First-principles data

crystal & symmetry & system & method & remark & result \\
\hline
FeCo5 & P-3m1 & (10-10) surface, 6.8 Å film & DFT-HSE06 & doubtful: the cells may differ in a second way, such as a distortion that only some of them made, so their differences needn't come from the stated change & net magnetic moment 2.04 μB/atom \\
Sc$_{4}$Ir$_{2}$Si & R$\bar{3}$m & (0001) face, d$_{slab}$ = 14.6 Å & r2SCAN+SOC & - & work function 2.62 eV \\
YIrSi & Pnma & (010) face, d$_{slab}$ = 6.3 Å & HSEsol & - & work function 4.09 eV \\
Hf$_{3}$ZrSe$_{7}$Te & P3m1 & neutral Se-site vacancy (V$_\text{Se}$) (site 5 of 7), supercell size: 36 atoms & r2SCAN+D3(BJ) & - & density of states within about 0.4 eV of the Fermi level 0.320 states/eV per atom \\
cubic perovskite BZO & - & substitutional Si on the O site (Si$_\text{O}$), Si doping level: 8.33% & PBEsol+SOC & - & net spin moment of the cell 1.999 μB; largest spin moment on one atom 0.448 μB; largest orbital moment on one atom, in size 0.002 μB \\
niobium tin rhenium selenide NbSn2ReSe8 & Cm & - & rev-vdW-DF2 & - & mean distance from Nb to its 6 nearest neighbours 2.608 Å; mean distance from Sn to its 6 nearest neighbours 2.853 Å \\
ScHf$_{4}$In$_{5}$ & P4/mmm & neutral N interstitial defect (N$_\text{i}$), 40-atom supercell, referenced to the pure elements & SG4 & doubtful: it includes the strain energy of another functional's geometry & formation energy -1.41 eV \\
Cu$_{2}$CdSnSSe$_{3}$ & Cm & substitutional I on the Se site (I$_\text{Se}$) (site 2 of 2), 1 out of 12 & DFT-r2SCAN & - & lattice constant a 8.212 Å; lattice constant b 8.225 Å; lattice constant c 7.055 Å; mean distance from the doped site to its 4 nearest neighbours 2.847 Å; change in volume per atom 2.554 % \\